First-principles data

PrNiBi (space group F-43m), (210)-oriented surface, treated as non-magnetic
functional: r²SCAN+rVV10
surface energy σ: 1.33 J m-2

TiO2(B) (space group C2/m), (001) surface
functional: DFT-r2SCAN
surface energy σ: 0.62 J m-2
observed: TiO2 (rutile, P42/mnm): mean surface energy 2.2 J/m² (calorimetry)

alpha-SrSiO3 (space group C2/c), (110)-oriented surface
functional: DFT-r2SCAN
surface energy σ: 0.86 J m-2

Y3BiO3 (space group C2/m), (100) surface
functional: DFT-PBEsol
surface energy σ: 0.74 J m-2

ScHfO3F (space group P21/c), (100) surface
functional: r²SCAN+rVV10
surface energy σ: 1.01 J m-2

Os3Ge3As4 (space group Im-3m), (111)-oriented surface
functional: r²SCAN+rVV10
surface energy σ: 0.98 J m-2

CuBe4CoO6 (space group P6_3/mmc), (11-23)-oriented surface, treated as non-magnetic
functional: r²SCAN+U
remark: may be polar
surface energy σ: 2.09 J m-2

Cs4NaSnWO3F9 (space group P3m1), (11-20)-oriented surface
functional: DFT-r2SCAN
surface energy σ: 0.33 J m-2

Li2MoO4 (space group Pnma), (010)-oriented surface
functional: r²SCAN+U+rVV10
remark: perhaps lowered by a distortion
surface energy σ: 0.40 J m-2

Sc2WRe3 (space group P6_3/mmc), (10-10)-oriented surface
functional: DFT-r2SCAN
surface energy σ: 2.67 J m-2

Mg2PdO4 (space group Imma), (101) surface
functional: DFT-r2SCAN
surface energy σ: 1.60 J m-2

K2TiO3 (space group Cmce), (001)-oriented surface
functional: DFT-r2SCAN
surface energy σ: 0.39 J m-2

LiGeB6 (space group Cmce), (010)-oriented surface
functional: DFT-PBEsol
surface energy σ: 2.13 J m-2

SnGeP4N8 (space group Pc), (010) surface
functional: r²SCAN+rVV10
surface energy σ: 1.35 J m-2

La2InGe2 (space group P4/mbm), (301) surface
functional: r²SCAN+rVV10
surface energy σ: 1.06 J m-2

Zn2AlSiPSe4 (space group C2221), (010) surface
functional: DFT-r2SCAN
surface energy σ: 0.49 J m-2

Mg2MnN2 (space group C2/m), (010)-oriented surface
functional: r²SCAN+rVV10
surface energy σ: 1.23 J m-2

Ti2RuPd2 (space group I4/mmm), (110)-oriented surface
functional: DFT-r2SCAN
surface energy σ: 1.95 J m-2

Zr2Ru3OsSi2 (space group Pn-3m), (100)-oriented surface
functional: DFT-r2SCAN
surface energy σ: 2.58 J m-2

Ta4Nb3WSi16 (space group P222), (001)-oriented surface
functional: DFT-r2SCAN
surface energy σ: 2.20 J m-2

La2ScTiGe2 (space group Immm), (001)-oriented surface
functional: DFT-r2SCAN
surface energy σ: 0.53 J m-2

Lu12Zr10GeSiO42 (space group P1), (-122) surface
functional: DFT-r2SCAN
surface energy σ: 1.03 J m-2

Ca4GeTeSeS3 (space group P4/nmm), (001)-oriented surface
functional: r²SCAN+rVV10
surface energy σ: 0.32 J m-2

Ta4MnAl7 (space group R-3m), (0001) surface
functional: DFT-r2SCAN
surface energy σ: 1.97 J m-2

Na3Al13Te20 (space group R3), (02-21) surface
functional: r²SCAN+rVV10
surface energy σ: 0.38 J m-2

CoNiSi2 (space group P2_1), (10-2)-oriented surface, treated as non-magnetic
functional: DFT-r2SCAN
surface energy σ: 1.52 J m-2

TiNiSi-type NbOsSi, (210)-oriented surface
functional: DFT-r2SCAN
surface energy σ: 2.38 J m-2

Cr3B2 (space group Cmmm), (010)-oriented surface, treated as non-magnetic
functional: DFT-r2SCAN
surface energy σ: 3.92 J m-2

LaNbO4 (space group C2/c), (14-1) surface
functional: r²SCAN+rVV10
surface energy σ: 1.06 J m-2

Ti8Ge15RuO48 (space group P1), (100)-oriented surface
functional: DFT-r2SCAN
surface energy σ: 0.68 J m-2

Wadsley–Roth Nb9O21(PO4) (space group I-4), (210)-oriented surface
functional: DFT-r2SCAN
surface energy σ: 1.15 J m-2

CrTe7O16 (space group P1), (1-10) surface
functional: DFT-r2SCAN
surface energy σ: 0.51 J m-2